First-principles data

* Pt3In7 [Im-3m], r2SCAN structure: HSE mean Fermi velocity 10.6 ×10⁵ m/s
* Sc2Os5B4 [Pbam], r2SCAN structure, axes c < a < b: LAK mean Fermi velocity 2.79 ×10⁵ m/s
* δ-AuSn [P6_3/mmc], r2SCAN structure: r²SCAN mean Fermi velocity 12.6 ×10⁵ m/s
* Sc2Pd [Fd-3m], r2SCAN structure: r²SCAN (remark: it has a gap, or nearly one, in some functional, so may be no metal) mean Fermi velocity 1.03 ×10⁵ m/s
* CaAuBi [P6_3mc], r2SCAN structure: r²SCAN with spin–orbit coupling (remark: without dispersion, so weakly bound layers or chains may lie too far apart; its Fermi surface is small, so slight doping could change this greatly) mean Fermi velocity 5.47 ×10⁵ m/s
* Rh7B3 [P6_3mc], r2SCAN structure: HSE mean Fermi velocity 2.36 ×10⁵ m/s
* SrAg [Pnma], r2SCAN structure, axes b < c < a: LAK mean Fermi velocity 5.38 ×10⁵ m/s
* ZrPdSb [Pnma], r2SCAN structure, axes b < a < c: LAK mean Fermi velocity 3.65 ×10⁵ m/s
* IrGe4 [P3_121], r2SCAN structure: HSE mean Fermi velocity 4.23 ×10⁵ m/s
* Nb2GaC MAX phase [P63/mmc], r2SCAN structure: r²SCAN with spin–orbit coupling mean Fermi velocity 5.63 ×10⁵ m/s
* monoclinic CoSb2, r2SCAN structure, axes b < a < c: r²SCAN with spin–orbit coupling (remark: its Fermi surface is small, so slight doping could change this greatly) mean Fermi velocity 2.87 ×10⁵ m/s
* La2RhIn8 [P4/mmm], r2SCAN structure: GGA-PBEsol mean Fermi velocity 7.03 ×10⁵ m/s